nonpolar o-phase (Pbcn) HfO2 (100) film with 6 layers of metal ions and vacuum on both sides, Miller indices referred to a 4.9 × 5.7 × 5.2 Å cell, 1 HF adsorbed per 30 Å² surface cell on each side | r²SCAN+rVV10 (remark: not checked against measurements) | average cation Bader charge in cation layer 1 from the surface (averaged over both surfaces) 2.63 e | average cation Bader charge in cation layer 2 from the surface (averaged over both surfaces) 2.66 e | average cation Bader charge in cation layer 3 from the surface (averaged over both surfaces) 2.67 e
oxidative reaction between the HO2⁻ ion and the Si–H bond of Si(GeH3)(OH)2–H (model cluster for SiGe) in aqueous medium, microsolvated by 3 additional H2O, c(etchant) = 1 mol/L, oxidation in multiple steps | r²SCAN-D4/SMD//B3LYP-D4 (remark: this method missed its lab check) | Gibbs free energy of association of the separated reactants into the reactant complex at 25 °C -19.5 kJ mol⁻¹ | ΔG‡(TS1) vs. separated reactants (Si–O formation, 25 °C) 13.1 kJ mol⁻¹ | ΔG(separated reactants → intermediate adduct) at 25 °C -7.2 kJ mol⁻¹ | free energy of the second transition state (formation of the H-O bond with cleavage of the Si-H and O-O bonds) with respect to the isolated reactants at 25 °C 2.3 kJ mol⁻¹ | free energy of the product complex with respect to the isolated reactants at 25 °C -462.6 kJ mol⁻¹
w-GaN:Sc with Sc at 8.33% of cation sites, ε = +1% (biaxial), (0001) film, Ga44Sc4N48 SQS supercell, collective wurtzite-to-wurtzite inversion via the layered-hexagonal geometry | r2SCAN meta-GGA | spontaneous polarization P_s (half the switched charge along c) 125.8 μC/cm²
bare molybdenum(110), reaction [C2H5S]* + MoO2Cl2 → Cl* + [C2H5S]MoO2Cl* at a full inhibitor layer of ethanethiol (bound by EtSH → C2H5S* + ½ H2; 5.9 per nm²), 1.54 nm² supercell, gas pressure 10 Pa | transition-state theory on rev-vdW-DF2//r²SCAN+rVV10 (remark: not checked against measurements; from a constrained structure, not a true saddle; its electronic state is in doubt; the adsorbed precursor is ionized, so this holds only at about one per cell; the top may be a constrained point on the way into the layer; with estimated vibrations) | common logarithm of the forward reaction rate coefficient (per second, from the adsorbed state) at 400 °C 0.6
gas-phase oxidative addition Pt(CH3)2(cod) + CH3OH → PtH(CH3O)(CH3)2(cod), cod: 1,5-cyclooctadiene | ωB97X-D3(BJ) | molar activation entropy from infinitely separated reactants along the singlet reaction path at 1 bar and 298 K -146.4 J/(mol K) | zero-point energy correction to the activation enthalpy from separated reactants (singlet pathway) -7.8 kJ mol⁻¹
bare ruthenium(0001), reaction Ru(tmm)(CO)3 → Ru(tmm)(CO)2* + CO* (Ru(tmm)(CO)3 = tricarbonyl(trimethylenemethane)ruthenium) at a full inhibitor layer of pentanenitrile (bound by BuCN → C5H8N* + ½ H2; 2.5 per nm²), less one molecule per cell,, 1.57 nm² supercell, gas pressure 10 Pa | transition-state theory on r²SCAN+rVV10 (remark: not checked against measurements; a higher saddle may lie on the way; an unconfirmed saddle; the inhibitors move aside, over an unknown barrier; with estimated vibrations) | log10 of the prefactor of the reaction from the adsorbed state in s⁻¹ at 250 °C 13.1 | common logarithm of the forward reaction rate coefficient (per second, from the adsorbed state) at 250 °C 10.8
Y2O3 glass, reaction Y-O + HF → Y-F + H-O of one molecule with one Y-O bond, for one 2.21 Å bond chosen as representative, with 6 O around the Y under attack and 4 Y around the leaving O, at 94°, 106° and 132° to the bond | PBE0-D3(BJ) on r²SCAN+rVV10 geometries (remark: the same calculation in r2SCAN+rVV10 missed its lab check on reaction energies; a learned potential made the glass; other bonds change too; the search is unsure in glasses with a metal; the molecule falls apart with no barrier; the attacked bond doesn't fully break) | energy change on reaction, starting from the free gas and the gas-free glass (negative when favoured) -1.00 eV
single gas-phase pair of neutral Rh and Ba atoms, lowest state found, E(AB) − E(A) − E(B) | scalar-relativistic r²SCAN (remark: not checked against measurements) | E_int at R = 0.35 Å 9191.3 eV | E_int at R = 0.4 Å 6371.4 eV | E_int at R = 0.45 Å 4602.9 eV | E_int at R = 0.5 Å 3405.2 eV | E_int at R = 0.6 Å 1917.1 eV | E_int at R = 0.7 Å 1107.7 eV
Ru/Ti(0001) (single adatom) | r²SCAN+rVV10 (remark: this method missed its lab check on barriers) | lowest hopping diffusion barrier 0.208 eV
amorphous hydrogenated silicon-rich nitride (SiN:H) with 13 atomic percent hydrogen (simulation cell Si52N56H16), reaction Si-N + H2 → Si-H + H-N of one molecule with one Si-N bond, for one representative 1.75 Å Si–N bond, attacked Si coordinated by 4 N, leaving N by 3 Si, at 125° and 127° to the breaking bond | rev-vdW-DF2 on r²SCAN+rVV10 geometries (remark: barely checked against measurements; the glass is a bond-switching model; other bonds change too; probably about 0.2 eV too low, to judge by coupled cluster on molecules; the highest of 2 saddles; a higher saddle may lie on the way) | TS energy (relative to the isolated molecule and bare glass) 2.52 eV | reaction barrier measured from the molecule's most stable state beside the bond 2.68 eV
3C-SiC (space group F-43m), Rh on Si's site | HSE06 hybrid DFT (remark: less sure for a partly filled d or f shell; a lower state may be missing; a charge may not be stable) | transition level ε(-/0) measured from the VBM 2.18 eV | transition level ε(-/0) measured down from the CBM 0.05 eV
gas-phase oxidative addition of H2O to Co(CO)3 to form CoH(OH)(CO)3 | ωB97M-V//ωB97X-D3(BJ) | κ_Eckart (highest TS, 100 °C) 2.2 | κ_Eckart (highest TS, 200 °C) 1.6 | κ_Eckart (highest TS, 300 °C) 1.4 | κ_Eckart (highest TS, 400 °C) 1.3